Calculated properties

Calculations on 15R-SiC (+1.5% biaxial (0001) strain at constant perpendicular cell length) with GFN1-xTB (tight binding) yield an electron band mass of 0.56 mₑ. Experiment gives unstrained SiC (15R, R3m) an electron mass of 1 m_e.
Calculations on Hf₂ZrSiO₈ [I4̄m2, no. 119] with PBE yield an electron band mass of 0.59 mₑ.
Calculations on CaTi₂O₅ [Pmmn, no. 59] with PBE+rVV10L yield an electron band mass of 1.26 mₑ.
With LDA (VWN), we obtain for BaAlSiH [P3m1, no. 156] (-1% equibiaxial strain in (0001)) an electron band mass of 0.29 mₑ.
With PBEsol, we obtain for Y2Sc2AlN5 [Cm] (-3.6% uniaxial strain along [100]) an electron band mass of 0.26 mₑ.
With r2SCAN+D3(BJ), we obtain for In₂Ge₂O₇ [Fd3̄m, no. 227] (external pressure of 4 GPa) an electron band mass of 0.23 mₑ.
With r²SCAN, we obtain for a two-dimensional crystal of InGaSe₂ (ε_biax = -1.5% in plane) an electron band mass of 0.18 mₑ.
Calculations on pre-perovskite PbTiO₃ with PBE yield an electron band mass of 1.08 mₑ.